Simulation summary

Task: estimate the r²SCAN result for Ba2NiIr3Sn4 (P-4m2).
Answer: interband ε2 (0.5 eV) 62, interband ε2 (0.75 eV) 50, interband ε2 (1 eV) 31, interband ε2 (1.25 eV) 25, interband ε2 (1.5 eV) 19 and interband ε2 (2 eV) 16

Q: What does r²SCAN give for CaY2Cu4Ga2 (C2/m)?
A: The interband ε2 (0.5 eV) is 71, the interband ε2 (0.75 eV) is 51, the interband ε2 (1 eV) is 44, the interband ε2 (1.25 eV) is 34, the interband ε2 (1.5 eV) is 26 and the interband ε2 (2 eV) is 14.

Q: What does r²SCAN give for Y3BC3 (P4/mmm)?
A: The interband ε2 (0.5 eV) is 8.0, the interband ε2 (0.75 eV) is 4.5, the interband ε2 (1 eV) is 8.2, the interband ε2 (1.25 eV) is 11, the interband ε2 (1.5 eV) is 11 and the interband ε2 (2 eV) is 7.0.

Q: What does r²SCAN give for ScZrZn4 (Immm)?
A: The interband ε2 (3 eV) is 9.0 and the interband ε2 (5 eV) is 9.1.

Task: estimate the r²SCAN result for ErPtBi (F-43m).
Answer: interband ε2 (3 eV) 16 and interband ε2 (5 eV) 10

Task: estimate the r²SCAN result for VB3 (Amm2).
Answer: interband ε2 (3 eV) 14 and interband ε2 (5 eV) 9.0

Task: estimate the r²SCAN result for LaMgAgAl (F-43m).
Answer: interband ε2 (3 eV) 12 and interband ε2 (5 eV) 6.2

Q: What does r²SCAN give for NbV2Mo3 (P4/mmm)?
A: The interband ε2 (3 eV) is 22 and the interband ε2 (5 eV) is 15.